Crystal  Symmetry  Case  Theory  Remark  Enthalpy of formation [eV per atom]  experiment
FeB-type LaSi  Pnma  -  PBE+D3(BJ)  doubtful: it includes the strain energy of another functional's geometry  -0.79  formation enthalpy -130 kJ/mol (298 K)
cubic Cl₃CsPb  -  -  r2SCAN+D3(BJ)  -  -1.79  -
rhombohedral AlB₂BaO₇Sc  R3  -  DFT-r2SCAN  doubtful: it includes the strain energy of another functional's geometry  -3.09  -
monoclinic ordered BeZn₂Te₁.₅Se₁.₅  Cm  -  DFT-PBEsol  -  -0.49  -
trigonal As₂CoNi  P3̄m1  -  optB86b-vdW  doubtful: it includes the strain energy of another functional's geometry  -0.28  -
orthorhombic C₃HfNbTa  Imm2  -  PET-OMat-S (machine-learned potential)  -  -0.75  -
RbGaF4  I-4m2  -  DFT-PBE  doubtful: it includes the strain energy of another functional's geometry  -2.62  -
tetragonal ClOPSb₂  P4/nmm  -  SevenNet-0 (machine-learned potential)  -  -0.67  -
rhombohedral STeW  R3m  -  DFT (LDA)  -  -0.52  -
monoclinic ordered GeSe₀.₅Te₀.₅  P2₁/m  sheet, 1L nanosheet  r2SCAN+rVV10  -  0.02  -
trigonal CTa₂  P3̄1m  -  PET-MAD-S 1.6 (machine-learned potential)  -  -0.69  CTa2 (hexagonal): formation enthalpy -202.9 kJ/mol (298 K)
monoclinic AgBi₂BrS₃  P2₁/m  -  DFT-PBEsol  -  -0.43  -